DFT results

When AlFeRuMn [No. 216] is calculated with optPBE-vdW (remark: not the ground state), the second-order elastic constant C12 is 137.7 GPa, the second-order elastic constant C44 is 145.1 GPa, the largest atomic spin magnetic moment is 2.454 μ_B, the Poisson's ratio from the Hill-averaged bulk and shear moduli is 0.250, the longitudinal wave speed c_L in a polycrystal is 6.609 km/s and the polycrystalline transverse sound velocity is 3.815 km/s.